| Formula | Symmetry | System | Method | Remark | Result |
|---|---|---|---|---|---|
| Hf$_2$ZrPbO$_8$ | #111 | - | AM05 | - | directionally averaged hole effective mass (harmonic mean) 1.599 mₑ; median optical transition energy E$_{med}$ 7.544 eV |
| ZrTiNi$_2$Si$_2$ | #115 | on the lattice of ZrTiPt2Si2 | r2SCAN | - | directionally averaged hole effective mass (harmonic mean) 0.732 mₑ; isotropic shear modulus μ (Hill approximation) 61.76 GPa; E$_{Hill}$ 144.5 GPa; single-crystal elastic constant C11 159.4 GPa; single-crystal elastic constant C12 25.49 GPa |
| LaMnSbO6 | P312 | at 9 GPa | HSE06 | doubtful | directionally averaged hole effective mass (harmonic mean) 2.550 mₑ |
| Al$_2$Si$_2$O$_7$ | #11 | - | EV93 | - | directionally averaged hole effective mass (harmonic mean) 2.064 mₑ |
| MgK$_2$SiTeSe$_3$ | #8 | - | PBEsol+SOC | doubtful | directionally averaged hole effective mass (harmonic mean) 0.610 mₑ |
| InSH | Pm | +2% uniaxial strain along [001], other dimensions held | rev-vdW-DF2 | - | directionally averaged hole effective mass (harmonic mean) 2.384 mₑ; strain energy E$_s$ 1.305 meV per atom; axial stress under uniaxial loading (tensile positive) 1.083 GPa |
| LiZrRhSi | #216 | - | PBEsol | - | directionally averaged hole effective mass (harmonic mean) 0.961 mₑ; isotropic shear modulus μ (Hill approximation) 76.00 GPa; E$_{Hill}$ 196.1 GPa; single-crystal elastic constant C11 221.1 GPa; single-crystal elastic constant C12 123.2 GPa |
| Cd$_3$Mg$_3$S$_2$Se$_4$ | #156 | - | r²SCAN+rVV10 | - | directionally averaged hole effective mass (harmonic mean) 0.512 mₑ |
| Au$_2$ScInS$_4$ | #17 | - | PBEsol | doubtful: it relaxed to a cell whose proportions differ from the given one's by over 8% | directionally averaged hole effective mass (harmonic mean) 0.930 mₑ |
| MgTa2O6 | P42/mnm | - | r2SCAN | - | directionally averaged hole effective mass (harmonic mean) 1.966 mₑ |
| K$_2$CdSnI$_6$ | #146 | - | PBEsol | - | directionally averaged hole effective mass (harmonic mean) 0.649 mₑ |
| CsSn2Br5 | I4/mcm | -1.5% uniaxial strain along [110] | r2SCAN | doubtful | directionally averaged hole effective mass (harmonic mean) 1.883 mₑ |
| beta-Li$_3$N | #194 | - | BLYP | - | directionally averaged hole effective mass (harmonic mean) 1.070 mₑ |
| InGa$_4$Al$_2$Sb$_7$ | #160 | - | r2SCAN | doubtful: the gap is so narrow that the bands may be inverted | directionally averaged hole effective mass (harmonic mean) 0.082 mₑ |
| CsScCdCl$_6$ | #149 | - | HSE06 | doubtful | directionally averaged hole effective mass (harmonic mean) 8.104 mₑ |
| Sr$_3$NiN$_2$O | #123 | +0.75% biaxial strain in the (001) plane | PBEsol | doubtful: the gap is so narrow that the bands may be inverted | directionally averaged hole effective mass (harmonic mean) 0.826 mₑ |
| Rb$_3$TaTe$_4$ | #217 | - | rMGGAC | - | directionally averaged hole effective mass (harmonic mean) 0.971 mₑ |
| LaFCl2 | R3m | +0.5% uniaxial strain along [1-100] | PBEsol+D3 | doubtful: it relaxed to a cell whose proportions differ from the given one's by over 8% | directionally averaged hole effective mass (harmonic mean) 0.926 mₑ; strain energy E$_s$ 0.168 meV per atom; axial stress under uniaxial loading (tensile positive) 0.405 GPa |
| SrAu$_2$SnSe$_4$ | #23 | - | r2SCAN | - | directionally averaged hole effective mass (harmonic mean) 0.701 mₑ |
| C$_{10}$H$_6$I$_2$N$_2$O$_4$ | #2 | - | r²SCAN+D4 | - | directionally averaged hole effective mass (harmonic mean) 3.628 mₑ |
| zinc-blende BeS | #216 | - | TPSS | - | directionally averaged hole effective mass (harmonic mean) 0.470 mₑ |
| Ag$_2$HgSiSSe$_3$ | #8 | - | r2SCAN | - | directionally averaged hole effective mass (harmonic mean) 0.783 mₑ; median optical transition energy E$_{med}$ 4.389 eV |
| Zn2Hf2GeO8 | C2/m | - | LDA | doubtful | directionally averaged hole effective mass (harmonic mean) 2.165 mₑ |
| B$_2$PAs | #160 | +2.4% biaxial strain in the (10-10) plane | r²SCAN-L | - | directionally averaged hole effective mass (harmonic mean) 0.260 mₑ; strain energy E$_s$ 16.41 meV per atom; mean biaxial stress (tension positive) 8.451 GPa |
| CsRb$_2$BiO$_4$ | #121 | - | PBEsol | doubtful | directionally averaged hole effective mass (harmonic mean) 3.732 mₑ |
| Li2RaSiSe4 | I-42m | - | r2SCAN | - | directionally averaged hole effective mass (harmonic mean) 0.839 mₑ |
| LiZrIrSi | #216 | - | PBEsol | - | directionally averaged hole effective mass (harmonic mean) 0.663 mₑ; isotropic shear modulus μ (Hill approximation) 79.70 GPa; E$_{Hill}$ 207.2 GPa; single-crystal elastic constant C11 245.6 GPa; single-crystal elastic constant C12 135.5 GPa |
| La2OSeF2 | R-3m | at 16 GPa | r2SCAN | - | directionally averaged hole effective mass (harmonic mean) 1.264 mₑ |
| CaLiBi | #129 | - | LDA | - | directionally averaged hole effective mass (harmonic mean) 0.157 mₑ |
| cubic perovskite KTaO$_3$ | - | +1% biaxial strain in the (110) plane | PBEsol | doubtful | directionally averaged hole effective mass (harmonic mean) 1.468 mₑ |
| Cd$_2$Zn$_5$S$_5$Se$_2$ | #160 | - | r2SCAN | - | directionally averaged hole effective mass (harmonic mean) 0.377 mₑ |
| C$_6$H$_6$S$_6$ | #14 | +1.6% uniaxial strain along [010] | rVV10 | - | directionally averaged hole effective mass (harmonic mean) 3.379 mₑ; strain energy E$_s$ 0.196 meV per atom; axial stress under uniaxial loading (tensile positive) 0.234 GPa |